First-principles data

| Crystal | System | Functional | Remark | Harmonic frequency ω [cm-1] |
|---|---|---|---|---|
| (2×1)-reconstructed Si(100) surface with each dimer atom capped by a single H | band of the C-C stretch of CH bonded to two C (mixed with the bend of CH bonded to two C; the highest in wavenumber of 3 such; one mode per cell) at the reacting site after the step Si-H* + CoCp2 → Si-C5H5* + CoH(C5H5), in-plane cell area of 1.2 nm² | rev-vdW-DF2 | the product may have lower forms | 1538 |